formula, space group, theory, result, expt.
Rb4HgP2, R-3m, r2SCAN, calculated density 3.57 g/cm³; energy above the lowest-energy combination of other phases -73 meV per atom; cohesive energy 1.93 eV atom⁻¹, -
Mn2RhTe6, P2_1/c, r2SCAN, calculated density 6.99 g/cm³; energy above the lowest-energy combination of other phases 59 meV per atom; cohesive energy 3.21 eV atom⁻¹; DOS at E_F 0.44 per eV per atom, -
MgPdGa, Pnma, r2SCAN, calculated density 6.75 g/cm³; cohesive energy 3.48 eV atom⁻¹; DOS at E_F 0.288 per eV per atom, -
cubic PbHfO3, Pm-3m, r2SCAN, calculated density 10.21 g/cm³; energy above the lowest-energy combination of other phases 61 meV per atom; cohesive energy 6.26 eV atom⁻¹, -
CaSiP2, P4_12_12, r2SCAN, calculated density 2.55 g/cm³; energy above the lowest-energy combination of other phases 14 meV per atom; cohesive energy 4.19 eV atom⁻¹, -
LiCePd2As2, P-3m1, r2SCAN, calculated density 7.81 g/cm³; energy above the lowest-energy combination of other phases -7 meV per atom; cohesive energy 4.23 eV atom⁻¹; DOS at E_F 0.71 per eV per atom, -
Zr2AlSi2, P4/mbm, r2SCAN, calculated density 5.13 g/cm³; energy above the lowest-energy combination of other phases 107 meV per atom; cohesive energy 5.55 eV atom⁻¹; DOS at E_F 0.74 per eV per atom, -
Gd2In3Sn3, Pmmm, r2SCAN+rVV10, calculated density 8.42 g/cm³; energy above the lowest-energy combination of other phases 6 meV per atom; cohesive energy 3.89 eV atom⁻¹; DOS at E_F 0.41 per eV per atom, -
PdSeS, P212121, r2SCAN+rVV10, calculated density 5.85 g/cm³; energy above the lowest-energy combination of other phases 14 meV per atom; cohesive energy 3.71 eV atom⁻¹, -
Al8C3N4, R-3m, r2SCAN, calculated density 3.10 g/cm³; energy above the lowest-energy combination of other phases 116 meV per atom; cohesive energy 5.57 eV atom⁻¹; DOS at E_F 0.09 per eV per atom, density 3.05 g/cm³
PtGe4, Ccce, r2SCAN, calculated density 9.07 g/cm³; energy above the lowest-energy combination of other phases 163 meV per atom; cohesive energy 4.28 eV atom⁻¹; DOS at E_F 0.16 per eV per atom, -
Cu2CdSiSe2S2, C2, r2SCAN, calculated density 4.92 g/cm³; energy above the lowest-energy combination of other phases 12 meV per atom; cohesive energy 3.61 eV atom⁻¹, -
LiAgGa2S4, I-4, r2SCAN+rVV10, calculated density 3.88 g/cm³; energy above the lowest-energy combination of other phases -1 meV per atom; cohesive energy 3.80 eV atom⁻¹, -
CuHg2AlSe4, I-4, r2SCAN+rVV10, calculated density 6.75 g/cm³; energy above the lowest-energy combination of other phases 7 meV per atom; cohesive energy 3.01 eV atom⁻¹, -
GdRhIn2, Cmcm, r2SCAN, calculated density 9.30 g/cm³; energy above the lowest-energy combination of other phases -19 meV per atom; cohesive energy 4.27 eV atom⁻¹; DOS at E_F 0.48 per eV per atom, -
ZrNbB2, Amm2, r2SCAN, calculated density 6.86 g/cm³; energy above the lowest-energy combination of other phases 46 meV per atom; cohesive energy 6.89 eV atom⁻¹; DOS at E_F 0.35 per eV per atom, -
Ca7Sc16VSe32, C2/m, HSEsol, calculated density 4.36 g/cm³; energy above the lowest-energy combination of other phases 21 meV per atom, -
Ra3Sc2O6, I4/mmm, r2SCAN, calculated density 7.33 g/cm³; energy above the lowest-energy combination of other phases -8 meV per atom; cohesive energy 5.87 eV atom⁻¹, -
ordered YTe0.2Se0.8, C2/m, r2SCAN, calculated density 5.91 g/cm³; energy above the lowest-energy combination of other phases 34 meV per atom; cohesive energy 5.20 eV atom⁻¹; DOS at E_F 0.49 per eV per atom, -
brannerite-type manganese metavanadate, -, r2SCAN+U, calculated density 4.14 g/cm³; energy above the lowest-energy combination of other phases -16 meV per atom, -
Y3Te2, P-3m1, r2SCAN+rVV10, calculated density 5.65 g/cm³; energy above the lowest-energy combination of other phases 112 meV per atom; cohesive energy 4.78 eV atom⁻¹; DOS at E_F 0.60 per eV per atom, -
Sr2CuSi, R3m, r2SCAN, calculated density 3.49 g/cm³; energy above the lowest-energy combination of other phases 4 meV per atom; cohesive energy 3.39 eV atom⁻¹; DOS at E_F 0.70 per eV per atom, -
magnesium indium selenide, R-3m, rev-vdW-DF2, calculated density 4.89 g/cm³; energy above the lowest-energy combination of other phases -11 meV per atom, -
ScInSe2, R-3m, r2SCAN, calculated density 5.17 g/cm³; energy above the lowest-energy combination of other phases 40 meV per atom; cohesive energy 4.23 eV atom⁻¹, -